Sn on Hf's site in 1T-HfS2 (P-3m1) was studied in r2SCAN+rVV10 with HSE06 band edges (remark: a charge may not be stable), where its lowest stable charge state equals -2 e.
Within r2SCAN+rVV10, the etch step *AlBr + *Br → AlBr2(g) (the Al is an adatom, and takes Br from the terrace) on Al(111) with 3.6 Br per nm² on its terrace (1.10 nm² cell) (remark: not checked against measurements; another form of the site takes a further ligand with no barrier; the saddle may be that of another motion) is found to have an activation energy from the initial state of 0.08 eV and a reverse activation energy from the adsorbed products of 0.45 eV.